Calculated properties

amorphous InGaZnO4 (cooled at 270 K/ps), In atom (neighbours O at 2.11, 2.15, 2.18, 2.29 and 2.55 Å; nearest metal In at 2.83 Å; 4.73 Å from the defect) with the most spin in its sphere at an O vacancy holding one H (charge 0; as H on metal; the missing O was bonded to 1 In, 1 Ga and 1 Zn; nearest metals Zn at 1.4 Å, Ga at 2.0 Å, In at 3.0 Å, In at 3.2 Å and Ga at 3.3 Å) by HSE06 on r2SCAN geometries (remark: not checked against measurements; a learned potential made the glass; it may ionize in a larger cell; this method's Ga and In couplings were 30 to 70% too small in two measured radicals; the isotropic part lacks core polarization; this form is never the stable one in HSE06) → isotropic ¹¹⁵In hyperfine coupling 3361 MHz, principal ¹¹⁵In hyperfine value (smallest in size) 3281 MHz, principal ¹¹⁵In hyperfine value (middle in size) 3284 MHz, principal ¹¹⁵In hyperfine value (largest in size) 3519 MHz